DFT results

- InGaZnO₄ quenched into the amorphous state at 3 K ps⁻¹, O atom (bonded to 2 In and 2 Zn; 2.88 Å from the defect) at interstitial H (charge -1; as H on metal; nearest metals In at 1.9 Å, Zn at 1.9 Å, Zn at 2.5 Å, In at 3.2 Å and In at 3.3 Å): HSE06 on r2SCAN geometries (remark: such values missed their lab check; a learned potential made the glass; usually not the lowest form at this charge; includes a lasting rearrangement of the glass) oxygen-17 quadrupolar coupling C_Q 3.65 MHz